freestanding HfO2 membrane with (100) faces and 6 cation layers, derived from the antipolar orthorhombic Pbca polymorph, indexed in a 10.0 × 5.2 × 5.0 Å basis, double-sided HF adsorption, 2 per side per 26 Å² cell; HSE06 on r2SCAN+rVV10 geometries (remark: not checked against measurements; the bare film is only metastable; sensitive to the arrangement of H); IE shift vs. bare film (from bulk E_v, avg. of both faces) 0.23 eV
a free-standing (101) film of 8 cation layers cut from polar orthorhombic (Pca21) ZrO2, polar axis c, with 4 H2O taken up on each face per 37 Å² cell; r2SCAN+rVV10 (remark: not checked against measurements; the bare film is only metastable; it may have no barrier to the lower form; some molecules are loosely bound and turn easily; sensitive to the arrangement of H; only metastable); IE shift vs. bare film (from bulk E_v, avg. of both faces) -0.72 eV